Simulation summary

Formula, Symmetry, System, Functional, Remark, Result, experimental value
hollandite TiO2, -, -, HSE, doubtful: it includes the strain energy of another functional's geometry, ΔHf -3.16 eV atom⁻¹, TiO2 (TiO2 type): formation enthalpy -945 kJ/mol
Ti4AgAl5, "P4/mmm, #123", -, PET-OMat-S (machine-learned potential), -, single-crystal elastic constant C44 85.74 GPa; isotropic Poisson ratio (VRH) 0.291; longitudinal wave speed cL in a polycrystal 6.323 km s⁻¹; shear sound speed (polycrystalline) 3.432 km s⁻¹; Debye temperature (elastic) 449.7 K, -
WRu4Al3, I4/mmm, -1.5% uniaxial strain along [100], GGA-PBEsol, without LO-TO splitting, highest-frequency Γ mode without LO–TO splitting 373 1/cm, -
YAu2Mg2, I4/mmm, on the lattice of YAu2Al2, MS-B86bl, -, DOS near EF (about ±0.2 eV) 0.520 states/eV per atom, -